Computed values

Within r2SCAN+rVV10, a surface Ta atom (bonded to H and 5 N, and to Si of the adsorbate; 0.6 Å below the adsorbate-free surface's top heavy atom; one of 2 alike) beside reacted Si2H6 (split into 2 × SiH3 (on Ta)) on clean (100) facet of the cubic polymorph of TaN (distorted structure) (coverage 0.65 per nm²) (remark: the thin slab distorts; the surface is metastable, as it has a lower form; other products may be lower) is found to have a r(Ta-H) of 1.95 Å, a length of the shortest tantalum–nitrogen bond of 2.19 Å, a maximum bond distance r_max(Ta–N) of 2.36 Å and a Ta–Si(ads) bond length of 2.91 Å.